Calculated properties

formula, symmetry, system, theory, remark, result
Ti2WHf3N6, #12, -, r2SCAN, -, density of states within about 0.4 eV of the Fermi level 0.410 states/eV per atom
GaSc2YN4, #99, on the lattice of YSc2InN4, PBE, -, calculated band gap 0.31 eV
CsK3Cl4, R-3m, -2.4% uniaxial strain along [11-20], PBE, -, mean electron mass 0.45 m_e
Co2Cu2InGa, P-6m2, -, LDA, -, net moment 0.30 μB/atom
PdPt5Ge2Si, #38, -, PBE, -, volume 15.5 Å³/atom
ZrNbRu2Si2, Pm, +1% biaxial strain in the (010) plane, PBEsol, -, volume 15.1 Å³/atom
TiLaKO4, #129, -1.6% biaxial strain in the (001) plane, PBEsol, doubtful, hole mass (harmonic mean over directions) 3.821 m_e
GaIn5As6, #115, at 1.5 GPa, r2SCAN, -, lowest optical phonon at the zone centre (negative if imaginary) 40.29 cm⁻¹
NiAgCu2, P21/m, -1% biaxial strain in the (010) plane, PBEsol, -, lattice constant a 4.500 Å; lattice constant b 2.668 Å; lattice constant c 8.411 Å; density 9.822 g/cm³; mean distance to the nearest neighbour 2.494 Å; shortest distance from Ag to its first shell of neighbours 2.610 Å
NbTaAl2O8, #8, -1% biaxial strain in the (001) plane, PET-MAD-S 1.6+D3(BJ) (machine-learned potential), -, volume 11.7 Å³/atom
Ni3Co3Cu2, #115, -, PBE, doubtful: it includes the strain energy of another functional's geometry, energy of formation 0.12 eV/atom
VZr2N3, #164, -, WC, doubtful, calculated band gap 0.00 eV